Simulation summary

Within DFT-LDA, Ta5NbRh2 [P-4m2] is found to have a N(E) within ~0.2 eV of E_F of 0.558 states/eV per atom.
Within r2SCAN meta-GGA, CdSnAsSb [R3m] (+4.5% uniaxial strain along [0001]) is found to have a N(E) within ~0.2 eV of E_F of 0.048 states/eV per atom, an E_strained − E_unstrained of 12.06 meV per atom and an applied uniaxial stress (σ > 0 for tension) of 2.533 GPa.
NaPSe2 [R-3m] was studied in rSCAN, where its calculated smallest valence-to-conduction band gap at the same k-point equals 1.153 eV.
Within GGA-PBEsol, ZrTiSi [I4/mmm] is found to have an average volume per atom of 17.1 A^3/atom.
Within HSE06 hybrid DFT, Ta3Mo2WB6 [C2] is found to have a calculated band gap of 0.00 eV.
Al4PAsSb2 [P-4m2] was studied in r²SCAN0, where its calculated smallest valence-to-conduction band gap at the same k-point equals 2.147 eV.
LiI [P-3m1] (+1% uniaxial strain along [1-100]) was studied in PET-OMat-S+D3(BJ) (machine-learned potential), where its frequency of the lowest Γ-point optical mode (negative values denote imaginary frequencies) equals 46.76 cm^-1.
Within DFT-LDA, SrPb2O2I2 [C2/m] (remark: doubtful: it includes the strain energy of another functional's geometry) is found to have a formation energy of -1.71 eV per atom.
Within r2SCAN meta-GGA, NbIrCo [P63/mmc] (+3.6% uniaxial strain along [11-20], other dimensions held) is found to have a N(E) within ~0.2 eV of E_F of 0.780 states/eV per atom, an E_strained − E_unstrained of 24.81 meV per atom and an applied uniaxial stress (σ > 0 for tension) of 15.24 GPa.
B2NP [R3m] (+1.5% biaxial strain in the (10-10) plane) was studied in HSE06 hybrid DFT, where its calculated smallest valence-to-conduction band gap at the same k-point equals 2.085 eV, its E_strained − E_unstrained equals 6.954 meV per atom and its avg. in-plane stress (+ = tension) equals 8.569 GPa.
Within MACE-MPA-0 (machine-learned potential), LaAgOSe [P4/nmm] is found to have a frequency of the lowest Γ-point optical mode (negative values denote imaginary frequencies) of 39.90 cm^-1.
Within PBEsol+U, Mg2CdZnSe4 [P-42m] is found to have an elastic stiffness constant C13 of 45.05 GPa, an elastic stiffness constant C33 of 65.20 GPa, an elastic stiffness constant C44 of 24.14 GPa, a polycrystalline Poisson's ratio ν (Hill average) of 0.350, a longitudinal sound speed in the polycrystalline material of 4.144 km/s and a transverse acoustic velocity v_T in polycrystalline form of 1.989 km/s.
Within SCAN+rVV10, BN [P-6m2] (+1.5% uniaxial strain along [0001]) is found to have an E_strained − E_unstrained of -0.246 meV per atom and an applied uniaxial stress (σ > 0 for tension) of 0.474 GPa.
ZnSe [P42/mnm] was studied in GGA-PBEsol, where its mean clamped-ion dielectric constant equals 6.903, its static refractive index n(0) averaged over directions equals 2.627 and its optical birefringence (extraordinary minus ordinary) equals 0.007. In the lab, ZnSe (F-43m) shows a refractive index of 2.4 (mean value). In the lab, ZnSe (phase not stated) shows an electronic permittivity of 5.9 (optical dielectric constant).
Cu2GaScTe4 [I-4] was studied in WC (remark: doubtful), where its reciprocal of the direction-averaged inverse hole effective mass equals 1.127 m0.
Cd2HgMgS4 [Pmm2] was studied in MACE-MPA-0 (machine-learned potential) (remark: without LO-TO splitting), where its maximum zone-center phonon frequency (no LO-TO splitting) equals 310 cm^-1.
MgYNi2Bi2 [P-3m1] was studied in DFT-LDA, where its N(E) within ~0.2 eV of E_F equals 0.450 states/eV per atom.
Within r²SCAN+SOC, Ta2WMoC4 [Amm2] is found to have a N(E) within ~0.2 eV of E_F of 0.596 states/eV per atom.
Within GGA-PBEsol, ScCd3AlO6 [R3m] is found to have an elastic stiffness constant C13 of 111.4 GPa, an elastic stiffness constant C33 of 261.9 GPa, an elastic stiffness constant C44 of 15.61 GPa, a polycrystalline Poisson's ratio ν (Hill average) of 0.404, a longitudinal sound speed in the polycrystalline material of 5.500 km/s and a transverse acoustic velocity v_T in polycrystalline form of 2.209 km/s.
HfSnSe2Te2 [P-3m1] (-1.2% uniaxial strain along [0001]) was studied in r²SCAN+D3(BJ), where its lattice constant a equals 3.895 angstrom, its unit cell dimension c equals 12.82 angstrom, its theoretical density equals 7.002 g/cm³, its mean NN distance equals 2.800 angstrom, its shortest bond length from Hf to its first coordination sphere equals 2.867 angstrom and its maximum first-shell Hf–neighbour separation r_max equals 2.867 angstrom.
BaSe3 [C2/m] was studied in PET-OMat-S+D3(BJ) (machine-learned potential), where its Debye temperature from elastic wave velocities equals 214.4 K.
Within DFT-LDA, InMgF3 [Pm-3m] is found to have an average volume per atom of 12.7 A^3/atom.
YNiCuZn [R3m] was studied in HISS (remark: without LO-TO splitting), where its maximum zone-center phonon frequency (no LO-TO splitting) equals 225 cm^-1.
BaTiNiAs2 [I-4m2] was studied in PBEsol+DMFT, where its calculated band gap equals 0.00 eV.